interstitially dissolved C at the [1-10] symmetric tilt Σ3 (112) grain boundary in CsCl-type NiAl, solute coverage of one atom per 0.80 nm² / RPBE (remark: not checked against measurements) / minimum segregation energy over all sites, referenced to an interstitial site in bulk NiAl (negative = attractive) -1.00 eV
N (interstitial) at the (110) NiAl // (0001) Ru coincidence interface, 1 solute per 0.93 nm², 8:15 surface unit cell match, twist angle 30°, Ru strain -0.2% and -2.2% / DFT-r2SCAN (remark: not checked against measurements; an idealized interface, with no sites tried inside the Ru) / minimum segregation energy over all sites, referenced to an interstitial site in bulk NiAl (negative = attractive) -1.04 eV